DFT results

BaYS2 in R-3m was studied in r2SCAN+rVV10, where its imaginary part of the interband dielectric function at 0.5 eV equals 6.9, its imaginary part of the interband dielectric function at 0.75 eV equals 2.8, its imaginary part of the interband dielectric function at 1 eV equals 1.6, its imaginary part of the interband dielectric function at 1.25 eV equals 1.0, its imaginary part of the interband dielectric function at 1.5 eV equals 0.67 and its imaginary part of the interband dielectric function at 2 eV equals 0.44.
La2Au2SnSi in P3m1 was studied in DFT-r2SCAN, where its imaginary part of the interband dielectric function at 3 eV equals 11 and its imaginary part of the interband dielectric function at 5 eV equals 10.
Within DFT-r2SCAN, Ba3Ag2Sn2 in C2/m is found to have an imaginary part of the interband dielectric function at 0.5 eV of 17, an imaginary part of the interband dielectric function at 0.75 eV of 14, an imaginary part of the interband dielectric function at 1 eV of 15, an imaginary part of the interband dielectric function at 1.25 eV of 15, an imaginary part of the interband dielectric function at 1.5 eV of 14 and an imaginary part of the interband dielectric function at 2 eV of 15.
ScZr9In2 in P4/mmm was studied in DFT-r2SCAN, where its imaginary part of the interband dielectric function at 0.5 eV equals 86, its imaginary part of the interband dielectric function at 0.75 eV equals 71, its imaginary part of the interband dielectric function at 1 eV equals 51, its imaginary part of the interband dielectric function at 1.25 eV equals 42, its imaginary part of the interband dielectric function at 1.5 eV equals 31 and its imaginary part of the interband dielectric function at 2 eV equals 21.
Within DFT-r2SCAN, BaCaCu2Si2 in P-3m1 is found to have an imaginary part of the interband dielectric function at 3 eV of 3.6 and an imaginary part of the interband dielectric function at 5 eV of 6.1.
BaMgAg4Zn2 in R-3m was studied in DFT-r2SCAN, where its imaginary part of the interband dielectric function at 0.5 eV equals 101, its imaginary part of the interband dielectric function at 0.75 eV equals 58, its imaginary part of the interband dielectric function at 1 eV equals 33, its imaginary part of the interband dielectric function at 1.25 eV equals 25, its imaginary part of the interband dielectric function at 1.5 eV equals 18 and its imaginary part of the interband dielectric function at 2 eV equals 7.2.
Within DFT-r2SCAN, LuNiSn4 in Cmmm is found to have an imaginary part of the interband dielectric function at 3 eV of 18 and an imaginary part of the interband dielectric function at 5 eV of 7.4.
BaAgGa in P213 was studied in DFT-r2SCAN, where its imaginary part of the interband dielectric function at 0.5 eV equals 58, its imaginary part of the interband dielectric function at 0.75 eV equals 37, its imaginary part of the interband dielectric function at 1 eV equals 28, its imaginary part of the interband dielectric function at 1.25 eV equals 25, its imaginary part of the interband dielectric function at 1.5 eV equals 25 and its imaginary part of the interband dielectric function at 2 eV equals 21.
Within DFT-r2SCAN, NbV2Ga2 in C2/m is found to have an imaginary part of the interband dielectric function at 3 eV of 19 and an imaginary part of the interband dielectric function at 5 eV of 10.
SrAgAlSn2 in I-4m2 was studied in DFT-r2SCAN, where its imaginary part of the interband dielectric function at 3 eV equals 17 and its imaginary part of the interband dielectric function at 5 eV equals 4.9.
YRhSi3 in Cmmm was studied in DFT-r2SCAN, where its imaginary part of the interband dielectric function at 3 eV equals 13 and its imaginary part of the interband dielectric function at 5 eV equals 10.
Sr3Pd2As3 in Cmcm was studied in r2SCAN+rVV10, where its imaginary part of the interband dielectric function at 0.5 eV equals 17, its imaginary part of the interband dielectric function at 0.75 eV equals 5.3, its imaginary part of the interband dielectric function at 1 eV equals 4.5, its imaginary part of the interband dielectric function at 1.25 eV equals 5.2, its imaginary part of the interband dielectric function at 1.5 eV equals 6.4 and its imaginary part of the interband dielectric function at 2 eV equals 11.
Within DFT-r2SCAN, Cu2Ag3Au4 in C2/m is found to have an imaginary part of the interband dielectric function at 0.5 eV of 63, an imaginary part of the interband dielectric function at 0.75 eV of 26, an imaginary part of the interband dielectric function at 1 eV of 9.5, an imaginary part of the interband dielectric function at 1.25 eV of 4.7, an imaginary part of the interband dielectric function at 1.5 eV of 2.9 and an imaginary part of the interband dielectric function at 2 eV of 3.4.
Within DFT-r2SCAN, Ca3MgIn12 in P4/mmm is found to have an imaginary part of the interband dielectric function at 0.5 eV of 128, an imaginary part of the interband dielectric function at 0.75 eV of 74, an imaginary part of the interband dielectric function at 1 eV of 67, an imaginary part of the interband dielectric function at 1.25 eV of 47, an imaginary part of the interband dielectric function at 1.5 eV of 32 and an imaginary part of the interband dielectric function at 2 eV of 15.
Within DFT-r2SCAN, InTiS2 in R-3m is found to have an imaginary part of the interband dielectric function at 3 eV of 4.0 and an imaginary part of the interband dielectric function at 5 eV of 8.7.
Ag5In4 in P-1 was studied in DFT-r2SCAN, where its imaginary part of the interband dielectric function at 0.5 eV equals 108, its imaginary part of the interband dielectric function at 0.75 eV equals 53, its imaginary part of the interband dielectric function at 1 eV equals 35, its imaginary part of the interband dielectric function at 1.25 eV equals 27, its imaginary part of the interband dielectric function at 1.5 eV equals 20 and its imaginary part of the interband dielectric function at 2 eV equals 13.
Within DFT-r2SCAN, Cu15Zn4In in P4/mmm is found to have an imaginary part of the interband dielectric function at 3 eV of 9.2 and an imaginary part of the interband dielectric function at 5 eV of 6.2.
Ca3Y3Si4 in Amm2 was studied in DFT-r2SCAN, where its imaginary part of the interband dielectric function at 3 eV equals 12 and its imaginary part of the interband dielectric function at 5 eV equals 7.8.
Sc5Mg2Pt2Ag in P4/mbm was studied in DFT-r2SCAN, where its imaginary part of the interband dielectric function at 0.5 eV equals 82, its imaginary part of the interband dielectric function at 0.75 eV equals 48, its imaginary part of the interband dielectric function at 1 eV equals 32, its imaginary part of the interband dielectric function at 1.25 eV equals 25, its imaginary part of the interband dielectric function at 1.5 eV equals 19 and its imaginary part of the interband dielectric function at 2 eV equals 15.
MgZr4Zn5 in P4/mmm was studied in DFT-r2SCAN, where its imaginary part of the interband dielectric function at 0.5 eV equals 50, its imaginary part of the interband dielectric function at 0.75 eV equals 41, its imaginary part of the interband dielectric function at 1 eV equals 34, its imaginary part of the interband dielectric function at 1.25 eV equals 30, its imaginary part of the interband dielectric function at 1.5 eV equals 30 and its imaginary part of the interband dielectric function at 2 eV equals 24.
Ba2CuSb2 in C2/m was studied in r2SCAN+rVV10, where its imaginary part of the interband dielectric function at 3 eV equals 9.6 and its imaginary part of the interband dielectric function at 5 eV equals 7.1.
ZrRhGa2 in Cmcm was studied in DFT-r2SCAN, where its imaginary part of the interband dielectric function at 3 eV equals 14 and its imaginary part of the interband dielectric function at 5 eV equals 12.
ZrCuGeSb in P4/nmm was studied in DFT-r2SCAN, where its imaginary part of the interband dielectric function at 3 eV equals 18 and its imaginary part of the interband dielectric function at 5 eV equals 11.
Tc2Ru5Ir in Amm2 was studied in DFT-r2SCAN, where its imaginary part of the interband dielectric function at 3 eV equals 37 and its imaginary part of the interband dielectric function at 5 eV equals 9.9.